{"formula": "amorphous In-Ga-Zn-O (In:Ga:Zn = 3:1:1)", "case": "O atom (bonded to 1 In and 2 Zn; 3.04 Å from the defect) at interstitial H (charge +1; as a hydroxyl; nearest metals In at 2.6 Å, In at 2.6 Å, In at 2.6 Å, Ga at 2.7 Å and In at 2.8 Å)", "xc": "r2SCAN", "remark": "such values missed their lab check; a learned potential made the glass; includes a lasting rearrangement of the glass", "nuclear quadrupole coupling constant C_Q of ¹⁷O [MHz]": 5.48, "quadrupole asymmetry parameter η": 0.15}